First-principles data

At the RPBE level, Ir substituting for Al at the Σ3 (111)[1-10] symmetric tilt grain boundary in CsCl-type IrAl (one antisite atom per 0.62 nm²) (remark: not checked against measurements; the antisite atom relaxes over 1 Å off that site) shows a minimum segregation energy over all sites, relative to a substitutional site in bulk IrAl (negative if bound) of -1.46 eV.